Task: estimate the r2SCAN result for ordered RbTe0.75Se0.25 (space group Pm, #6) ((001)-plane biaxial strain: -1.5%).
Answer: hole effective mass (harmonic mean over directions) 0.660 m₀, E_strain 1.616 meV/atom and mean biaxial stress (tension positive) -0.449 GPa

Q: What does PBEsol give for ordered Si1.5Ge0.5C (space group Cmc21, #36) (ε_[100] = -0.5%, uniaxial)?
A: The hole effective mass (harmonic mean over directions) is 0.565 m₀, the E_strain is 0.378 meV/atom and the uniaxial normal stress (compression negative) is -1.515 GPa.

Task: estimate the rev-vdW-DF2 result for ordered SnTe0.125Se0.875 (space group Cm, #8).
Answer: hole effective mass (harmonic mean over directions) 0.347 m₀

Q: What does r²SCAN+D3(BJ) give for CHN5O3 (space group Cc, #9) (ε_[001] = -1.6%, uniaxial) (remark: doubtful)?
A: The hole effective mass (harmonic mean over directions) is 4.007 m₀.

Task: estimate the PBEsol+D3 result for SrHOBr (space group P63mc, #186).
Answer: hole effective mass (harmonic mean over directions) 1.281 m₀

Q: What does LDA give for C24H18NPS (space group P-1) (at 1 GPa)?
A: The hole effective mass (harmonic mean over directions) is 3.613 m₀.

Task: estimate the r²SCAN+D3(BJ)-ATM result for C5H11NO2 (space group P21/c, #14) (remark: doubtful).
Answer: hole effective mass (harmonic mean over directions) 5.442 m₀

Q: What does N12 give for coesite (SiO2) (space group C2/c, #15) ((010)-plane biaxial strain: -1.6%)?
A: The hole effective mass (harmonic mean over directions) is 3.806 m₀.

Q: What does r2SCAN give for Cr2P2O7 (space group P21/c) (on the lattice of Co2P2O7) (remark: doubtful)?
A: The hole effective mass (harmonic mean over directions) is 3.759 m₀.

Task: estimate the r2SCAN result for Gd2CN2O2 (space group P-3m1, #164).
Answer: hole effective mass (harmonic mean over directions) 3.539 m₀ and max. atomic spin moment ms 6.915 μ_B

Task: estimate the vdW-DF3-opt1 result for Cd3MgSSe3 (space group P3m1, #156).
Answer: hole effective mass (harmonic mean over directions) 0.259 m₀

Task: estimate the r2SCAN result for sodalite-type Al6Sr4O12Te.
Answer: hole effective mass (harmonic mean over directions) 4.185 m₀

Q: What does r2SCAN give for Mg3Be2Se2Te3 (space group R3m, #160) (in the unit cell of Be2Cd3Se2Te3)?
A: The hole effective mass (harmonic mean over directions) is 0.506 m₀.

Task: estimate the HSE06+D3(BJ) result for C2H8N4O3 (space group P21/c, #14) (pressurized to 2 GPa) (remark: doubtful).
Answer: hole effective mass (harmonic mean over directions) 4.001 m₀

Task: estimate the PBEsol result for AgNa5As2S8 (space group Pm, #6) (ε_[010] = -1.5%, uniaxial).
Answer: hole effective mass (harmonic mean over directions) 1.175 m₀, E_strain 0.699 meV/atom and uniaxial normal stress (compression negative) -0.506 GPa

Q: What does rVV10 give for C9H8ClNO3 (space group P-1, #2) (pressurized to 1.5 GPa) (remark: doubtful)?
A: The hole effective mass (harmonic mean over directions) is 4.121 m₀.